Simulation summary

Crystal & Symmetry & Case & Theory & Remark & Calculated band gap [eV] & expt. \\
\hline
CsMgCl3 & - & (11-20) film, about 7 Å thick (on the ordered crystal's own axes), with I for the outermost Cl & PBE0@PBE & - & 5.15 & - \\
MgTe$_3$ (100) & P-42$_1$m & 7.8 Å film & RPBE & doubtful: the cells may differ in a second way, such as a distortion that only some of them made, so their differences needn't come from the stated change & 0.58 & - \\
CsCl & - & (110) slab, about 8 Å thick, with Ag for the outermost Cs & PBE0@PBE & - & 2.79 & - \\
wurtzite InN & P63mc & - & HSEsol & - & 0.63 & band gap = 0.7 eV (wurtzite, 298 K, approximate) \\
V2W3 & C2/m & (110) surface, 4.1 Å film & DFT (PBEsol) & - & 0.00 & - \\
TeO$_2$ & - & (001) slab, about 9 Å thick & PW91 & - & 2.44 & - \\
zinc-blende BP (110) & - & 19.2 Å film & DFT (PBEsol) & - & 0.27 & bulk BP (zinc blende, F-43m): band gap = 2.0 eV \\
SnTiF$_8$ & Cmmm & - & PBE0 & - & 6.57 & - \\